| Compound | Space group | Functional | DOS within ~0.2 eV of EF [states/eV per atom] | ⟨vF⟩ [10⁵ m/s] | Arithmetic mean of the Voigt and Reuss shear moduli [GPa] | Young's modulus E in the Hill approximation [GPa] | Elastic constant C11 [GPa] | Elastic constant C12 [GPa] |
|---|---|---|---|---|---|---|---|---|
| TiCu2Al | Fm-3m | DFT (LDA) | 0.418 | 4.972 | 67.55 | 178.2 | 204.0 | 143.9 |